{"compound": "InSnTe2", "space_group": "P4/mmm, tetragonal", "system": "-0.5% biaxial strain in the (001) plane", "method": "r2SCAN", "relative change in the (001) interplanar spacing [%]": 0.471}
{"compound": "SnGeBi4Te8", "system": "two-dimensional crystal, -1% uniaxial strain along a shortest lattice vector", "method": "PBEsol", "energy relative to the unstrained structure [meV atom⁻¹]": 0.612, "in-plane uniaxial stress (+ tensile, − compressive) [N/m]": -0.779}